Simulation summary

LAK run on BeZnI2Br2 (C2, no. 5) (remark: doubtful: it includes the strain energy of another functional's geometry) finished: energy of mixing from BeZnI4 and BeZnBr4 in the I222 structure = 3.196 meV/atom
LDA run on BeZnI3Br (P1) (remark: doubtful: it includes the strain energy of another functional's geometry) finished: energy of mixing from BeZnI4 and BeZnBr4 in the I222 structure = 6.178 meV/atom